MnLiAs(100) surface (space group P4/nmm, #129), film thickness 3.8 Å
functional: r2SCAN
remark: not the ground state; doubtful: it includes the strain energy of another functional's geometry
E_surf: 0.51 J/m2

Mo₂W₂Ta(100) surface (space group C2/m, #12), film thickness 19.4 Å
functional: rev-vdW-DF2
remark: doubtful: it includes the strain energy of another functional's geometry
E_surf: 3.77 J/m2

TiSiC₂(11-20) surface (space group P6₃mc, #186), film thickness 4.8 Å
functional: PET-OMat-S (machine-learned potential)
E_surf: 1.80 J/m2

argutite (GeO₂), (001) surface, film thickness 8.7 Å
functional: PBEsol
E_surf: 2.13 J/m2